Computed values

[r2SCAN] Cs6OSe2 [P-3m1, trigonal]: me* = 0.38 m_e
[TASK] beta-TiAl2O5 [Cmcm, orthorhombic]: me* = 2.59 m_e